intermetallic NbIr$_{5}$ (space group Cmmm, no. 65) by DFT (r2SCAN) -> shortest Ir–Ir bond length 2.71 angstrom, minimum Nb–Ir interatomic distance 2.71 angstrom
C20H15N3O (space group P-1) by hybrid DFT (HSE06) -> theoretical direct gap E$_{g}$^dir 3.76 eV, theoretical band gap with SOC 3.74 eV
intermetallic Y$_{2}$NiSn$_{6}$ (space group Cmmm, no. 65) by DFT (r2SCAN) -> bulk modulus K 69 GPa
KPI$_{4}$ (space group C2, no. 5) by r2SCAN+rVV10 -> ΔE$_{f}$ -0.54 eV/atom